Calculated properties

| Crystal | Symmetry | Method | Conduction-electron plasma energy [eV] |
|---|---|---|---|
| Fe3Co7 | C2/m | r²SCAN+rVV10, from the optical spectrum | 7.33 |
| Ag3Al4 | R-3m | r²SCAN+D4, from the optical spectrum | 7.23 |
| TaAl5 | P4/nmm | r²SCAN, from the optical spectrum | 4.51 |
| Sr3Pt2Sn2 | Pbcm | r²SCAN, from the optical spectrum | 1.92 |
| CuAu2AsSe4 | I-4 | r²SCAN, from the optical spectrum | 1.91 |
| Ti4CN3 | R-3m | r²SCAN+rVV10, from the optical spectrum | 6.36 |
| ScZrTi2As2 | I4mm | r²SCAN, from the optical spectrum | 2.23 |
| ZrTaN2 | P4/mmm | r²SCAN, from the optical spectrum | 9.86 |
| Sr7Bi3O2 | I4/mmm | r²SCAN, from the optical spectrum | 1.94 |
| Sc2Mo | P4/nmm | r²SCAN+rVV10, from the optical spectrum | 2.82 |
| Fe6RhSi | P4/mmm | r²SCAN, from the optical spectrum | 5.08 |
| Sc2N | Fd-3m | r²SCAN+rVV10, from the optical spectrum | 3.04 |